HSE06@PBE gives Al$_{8}$Se$_{5}$S$_{3}$ in Cm a calculated bandgap of 1.95 eV. DFT (PBE) predicts that L12 NiAu$_{3}$ has a G$_{Hill}$ of 19.60 GPa, a Young's modulus E in the Hill approximation of 56.26 GPa, an elastic stiffness c11 of 154.8 GPa, an elastic stiffness c12 of 140.0 GPa, an elastic stiffness c44 of 36.73 GPa and a Poisson's ratio ν$_{H}$ in the Hill approximation of 0.435. MACE-MPA-0 (machine-learned potential) gives PtNiGeSi in Pm a formation energy from the elements of -0.50 eV/atom. SevenNet-l3i5 (machine-learned potential) gives Cd$_{5}$ZnSSe$_{5}$ in Pm a lowest optical phonon frequency at Γ (imaginary shown as negative) of 31.33 cm-1. r2SCAN+rVV10 predicts that W$_{2}$S$_{3}$Te in Pmc2$_{1}$ has a harmonic average of the effective mass of holes over crystal directions of 0.796 mₑ. DFT (PBEsol) predicts that indium aluminum oxide (InAlO$_{3}$) in P6$_{3}$/mmc has a low-frequency dielectric constant of 10.3. DFT (r2SCAN) gives AlCu in P-1 (+2% uniaxial strain along [001], other dimensions held) a D(E) averaged from about 0.2 eV below to about 0.2 eV above E$_{F}$ of 0.207 states/eV per atom, a strain energy of 3.989 meV per atom and a uniaxial normal stress (compression negative) of 4.626 GPa. SevenNet-l3i5 (machine-learned potential) predicts that the Ag-Co-Al compound AgCoAl in R3m has a G$_{Hill}$ of 38.94 GPa, a Young's modulus E in the Hill approximation of 106.4 GPa, an elastic stiffness c11 of 168.3 GPa, an elastic stiffness c12 of 107.1 GPa, an elastic stiffness c13 of 101.5 GPa and an elastic stiffness c33 of 251.2 GPa. DFT (PBE) gives scandium indium nitride (Sc$_{3}$In$_{2}$N$_{5}$) in I4/mmm a G$_{Hill}$ of 119.3 GPa, a Young's modulus E in the Hill approximation of 293.4 GPa, an elastic stiffness c11 of 363.5 GPa, an elastic stiffness c12 of 66.53 GPa and an elastic stiffness c13 of 119.6 GPa. SevenNet-0 (machine-learned potential) gives magnesium lead oxide (Mg$_{3}$Pb$_{5}$O$_{8}$) in Imm2 (remark: doubtful: it relaxed to a cell whose proportions differ from the given one's by over 8%) a volume of 23.1 A^3/atom. DFT (PBE) gives the La-Cr-Ga compound LaCrGa$_{4}$ in Pmma a formation energy from the elements of -0.32 eV/atom. DFT (r2SCAN) gives Sn2O3 in P21/c a harmonic average of the effective mass of holes over crystal directions of 1.440 mₑ. SevenNet-l3i5+D3(BJ) (machine-learned potential) predicts that InAlPSb in Pmm2 (-0.75% (010) biaxial strain) has a strain energy of 1.070 meV per atom and a mean in-plane stress (negative in compression) of -0.845 GPa. PBE+D3(BJ) gives Mg$_{2}$AsTe$_{2}$ in P6$_{3}$/mmc a mass per unit volume of 5.138 g/cm³, a mean NN distance of 2.812 Å, a lattice parameter along the a axis of 4.076 Å, a unit-cell edge length c of 17.02 Å and an average distance from the As site to its 6 nearest neighbors of 2.764 Å. DFT (PBE) gives Cd$_{2}$Zn$_{3}$Se$_{4}$Te in Imm2 (+1.5% (001) biaxial strain) (remark: doubtful) a harmonic average of the effective mass of holes over crystal directions of 0.178 mₑ. DFT (PBE) predicts that Ba$_{2}$OTe in P3m1 has a lattice parameter along the a axis of 4.707 Å, a unit-cell edge length c of 8.427 Å, a mass per unit volume of 4.295 g/cm³, a mean NN distance of 2.794 Å, a shortest Te–X distance (X in the first shell) of 3.253 Å and a distance from Te to its farthest first-shell neighbor of 3.334 Å. MACE-MPA-0 (machine-learned potential) predicts that mercury zinc telluride (HgZnTe$_{2}$) in P2 has a formation energy from the elements of -0.21 eV/atom. DFT (PBEsol) predicts that the Lu-Ir-Ni compound Lu$_{2}$IrNi in Fm$\bar{3}$m has a volume of 17.8 A^3/atom. DFT (PBEsol) gives SrZrPd2Sb2 in R3m a formation energy from the elements of -0.87 eV/atom. DFT (PBE) predicts that cubic perovskite CaVO$_{3}$ has a D(E) averaged from about 0.2 eV below to about 0.2 eV above E$_{F}$ of 0.325 states/eV per atom, a max. atomic spin moment m$_{s}$ of 0.000 Bohr magnetons and a spin polarization ratio near the Fermi energy of 15.53 %. PET-MAD-S 1.6 (machine-learned potential) predicts that Cd$_{5}$SSe$_{4}$ in Immm has a lowest optical phonon frequency at Γ (imaginary shown as negative) of 32.12 cm-1. DFT (PBEsol) predicts that Ru$_{3}$SiGe$_{4}$ in P3m1 (-0.75% (0001) biaxial strain) has a volume of 17.3 A^3/atom. DFT (PBEsol) predicts that HVO$_{2}$ in Cmcm has a volume of 8.4 A^3/atom. TPSS predicts that tin silicide (SnSi$_{5}$) in P3m1 has a formation energy from the elements of 0.12 eV/atom. MACE-MPA-0 (machine-learned potential) gives B2 NiAl in Pm$\bar{3}$m (-0.5% (001) biaxial strain) a strain energy of 0.286 meV per atom and a mean in-plane stress (negative in compression) of -0.752 GPa. PET-MAD-S 1.6+D3(BJ) (machine-learned potential) predicts that Al$_{2}$SeS in P$\bar{6}$m2 has a G$_{Hill}$ of 24.85 GPa, a Young's modulus E in the Hill approximation of 62.37 GPa, an elastic stiffness c11 of 112.3 GPa, an elastic stiffness c12 of 32.15 GPa, an elastic stiffness c13 of 11.88 GPa and an elastic stiffness c33 of 65.29 GPa. DFT (PBEsol) gives a sheet of HfNI (-1% biaxial strain in its plane) an ionization potential (IP) of 4.87 eV. DFT (r2SCAN) predicts that a sheet of Sb has a calculated bandgap of 1.55 eV. PBE+U predicts that Li$_{2}$EuSiO$_{4}$ in P3$_{1}$21 has a max. atomic spin moment m$_{s}$ of 6.740 Bohr magnetons. DFT (LDA) gives the Ni-Cu-In compound Ni$_{3}$Cu$_{3}$In$_{2}$ in R$\bar{3}$m a D(E) averaged from about 0.2 eV below to about 0.2 eV above E$_{F}$ of 0.563 states/eV per atom. r2SCAN+rVV10 predicts that ordered GeS<sub>0.25</sub>Se<sub>0.25</sub>Te<sub>0.5</sub> in Pm ((001) plane strained biaxially by -2.4%) has a distance from Te to its farthest first-shell neighbor of 2.753 Å. GFN1-xTB (tight binding) predicts that ZrGeSi$_{4}$N$_{8}$ in R3m ((11$\bar{2}$0) biaxial strain, ε$_{∥}$ = +2%, ε$_{⊥}$ = 0) has a strain energy of 11.92 meV per atom and a mean in-plane stress (negative in compression) of 9.400 GPa.